| Formula | Case | Functional | Remark | Harmonic vibrational frequency upon H-to-D isotopic substitution [1/cm] |
|---|---|---|---|---|
| β-phase Si₃N₄ (0001) surface with areal densities of 6.0 NH₂/nm² and 6.0 NH/nm² | band of the rock of NH2 bonded to two Si (one mode per cell) at the reacting site before the step N-MoCl4* + NH3 → N-MoCl3(NH2)* + HCl (earlier: MoCl5 binds at N-H and loses Cl as HCl; one surface proton had also moved), lateral cell size 1.5 nm² | r²SCAN+rVV10 | such values missed their lab check in r2SCAN+rVV10; less sure, as it couples to atoms that were held | 606 |